## C18H16O6 in P-1
r²SCAN+rVV10 results
mean Bader charge on carbon atoms: 0.33 e
mean Bader charge on hydrogen atoms: 0.07 e
mean Bader charge on oxygen atoms: -1.17 e

## C14H13IN2O5 in Cc
r²SCAN+rVV10 results
energy above hull (E_hull): 311 meV per atom
crystal binding energy relative to isolated atoms: 4.91 eV atom⁻¹
ρ: 1.95 g/cc
ΔE_f with SOC: -0.233 eV atom⁻¹